According to DFT (r2SCAN), a lead substitutional on zinc (Pb_Zn) in indium gallium zinc oxide (ZnInGaO4) in R3m has a distance from the Pb atom to its nearest neighbour, O (charge +2) of 2.05 Å, a displacement of the Pb atom from the lattice site (charge +2) of 0.02 Å, a distance from the Pb atom to its nearest neighbour, O (charge +1) of 2.15 Å, a displacement of the Pb atom from the lattice site (charge +1) of 0.06 Å, a distance from the Pb atom to its nearest neighbour, O (charge 0) of 2.25 Å and a displacement of the Pb atom from the lattice site (charge 0) of 0.14 Å.